Calculated properties

Formula & Symmetry & System & Theory & Workfunction [eV] \\
\hline
(110)-oriented HfZn$_3$ surface & Fm$\bar{3}$m, no. 225 & - & r²SCAN & 4.15 \\
(31$\bar{2}$)-oriented W$_3$Al$_8$ surface & C2/m, no. 12 & - & r²SCAN & 4.58 \\
Al2IrO6 & P-31c & (0001) surface & r²SCAN & 7.63 \\
(112)-oriented CuAl2-type dimanganese boride surface & - & - & r²SCAN & 4.04 \\
(10$\bar{1}$0)-oriented LuScVFe$_3$ surface & P6$_3$mc, no. 186 & - & r²SCAN & 3.30 \\
(110)-oriented TiMn$_2$C surface & I4/mmm, no. 139 & - & r²SCAN & 4.43 \\
FeRu2B & P63/mmc & (11-20) surface & r²SCAN & 4.09 \\
L11 PtCu & R-3m & (01-12) surface & r²SCAN & 5.31 \\
(11$\bar{2}$2)-oriented MgV$_2$B$_6$ surface & P6$_3$/mmc, no. 194 & - & GGA-PBEsol & 4.39 \\
(0001)-oriented SrCdInBi$_2$ surface & R$\bar{3}$m, no. 166 & - & r²SCAN & 3.93 \\
(10$\bar{1}$0)-oriented MnFe$_5$ surface & P6$_3$mc, no. 186 & - & r²SCAN & 4.03 \\
(101)-oriented CrCoAl$_2$ surface & P4/mmm, no. 123 & - & GGA-PBEsol & 4.14 \\
(110)-oriented Sc$_3$Co$_4$Pd$_2$In$_2$Sn surface & Immm, no. 71 & - & r2SCAN+rVV10 & 3.98 \\
(111)-oriented Nb$_{12}$Mn$_3$Sn surface & Fm$\bar{3}$, no. 202 & - & r²SCAN & 3.92 \\
(017)-oriented Mo$_2$MnB$_4$ surface & Immm, no. 71 & - & r²SCAN & 4.52 \\
(100)-oriented Hg$_2$SiSF$_6$ surface & Fd$\bar{3}$m, no. 227 & - & r²SCAN & 7.43 \\
(10$\bar{1}$3)-oriented LaPd$_5$ surface & P6/mmm, no. 191 & - & r²SCAN & 4.20 \\
(0001)-oriented D019 Fe$_3$Sn surface & - & - & r²SCAN & 4.53 \\
(100)-oriented Na$_2$HgSn surface & Cmcm, no. 63 & - & r2SCAN+rVV10 & 2.71 \\
(132)-oriented Mn$_2$Co$_3$Si surface & Cmmm, no. 65 & - & r²SCAN & 4.55 \\
(100)-oriented HfFe$_2$Si$_2$ surface & Pbcm, no. 57 & - & r²SCAN & 5.17 \\
Th$_2$Se$_3$ (thorium sesquiselenide) & P4$_2$/nmc, no. 137 & (103) surface plane & r²SCAN & 4.31 \\
(01$\bar{1}$8)-oriented ScNi$_4$Al$_3$ surface & R$\bar{3}$m, no. 166 & no spin & r²SCAN & 4.35 \\
NbCrAs2 & P-3m1 & (01-11) surface & r²SCAN & 4.15 \\